DFT results

Ba₃GaSn₃ (C2/m)
functional: r²SCAN
DOS at E_F: 0.31 per eV per atom

NiPd₁₄Pt (Amm2)
functional: r²SCAN
average Bader volume of Ni: 11.1 Å³
average Bader volume of Pd: 14.9 Å³
average Bader volume of Pt: 17.1 Å³

VOF₃ (Pm)
functional: r²SCAN+rVV10
theoretical energy band gap: 3.24 eV

ScPd₅Ge (P4/mmm)
functional: r²SCAN
incompressibility: 161 GPa

BaCoTeO₆ (C2)
functional: r²SCAN+U
mean Co spin magnetic moment including the spin polarization it induces: 1 μB

CsTl2Sb2Cl9 (P-3m1)
functional: HSE06
theoretical direct gap E_g^dir: 2.84 eV
theoretical band gap with SOC: 2.40 eV
theoretical minimum direct band gap with spin-orbit coupling: 2.64 eV

BiCrIrO₆ (P4₂nm)
functional: r²SCAN+U
volume dependence of the magnetic moment, ∂ln m/∂ln V: 0.74
bulk modulus −V(∂P/∂V): 182 GPa

CeOBr₂ (P6₃/mmc)
functional: r²SCAN+rVV10
5d-projected electron count per Ce site in the occupied bands: 1.5
occupied Ce 5d band centre relative to the VBM: -2.93 eV
4f-projected electron count per Ce site in the occupied bands: 0.9
occupied Ce 4f band centre relative to the VBM: -1.54 eV
2p-projected electron count per O site in the occupied bands: 4.5
occupied O 2p band centre relative to the VBM: -2.79 eV

LaZnGa3 (I4mm)
functional: r²SCAN
reflectivity (450 nm): 61 %
reflectivity (550 nm): 60 %
reflectivity (633 nm): 62 %
reflectivity (650 nm): 61 %

Au₃SnBi₂ (Cmcm)
functional: r²SCAN+rVV10
ħω_p (intraband, unscreened): 5.91 eV
minimum unscreened plasma energy over polarizations: 5.73 eV
lowest plasmon frequency: 11.21 eV
−ε_1/ε_2 at 633 nm: 0.73
solar absorptivity of the opaque material: 25 %
daylight transmittance of a 10 nm film: 23 %

Hf₂CuGa₃ (R-3m)
functional: r²SCAN
avg. Bader charge (Hf): 1.14 e
avg. Bader charge (Cu): -0.62 e
avg. Bader charge (Ga): -0.55 e

C₇H₁₅ClN₂O (P2₁)
functional: r²SCAN+rVV10
2p-projected electron count per C site in the occupied bands: 2.9
occupied C 2p band centre relative to the VBM: -4.76 eV
1s-projected electron count per H site in the occupied bands: 0.6
occupied H 1s band centre relative to the VBM: -4.91 eV
2p-projected electron count per O site in the occupied bands: 4.8
occupied O 2p band centre relative to the VBM: -3.13 eV

Tl₂HfW₃O₁₂ (R-3m)
functional: r²SCAN
ab-plane hole mass: 3.9 m0
effective hole mass along the crystallographic c axis: 1.4 m0

Fr2LaF6 (P-62m)
functional: r²SCAN
F spin moment magnitude (with SOC): 0.14 μB
total spin mag. moment incl. SO coupling: 0.97 μB per formula unit

Sc₃CoNi₂ (Cmmm)
functional: r²SCAN
product of resistivity and electron mean free path along the least favourable axis: 11.6 ×10⁻¹⁶ Ω m²
current spin polarization: 48 %

CuZr4Te8 (F-43m)
functional: r²SCAN+rVV10
formation energy: -0.94 eV atom⁻¹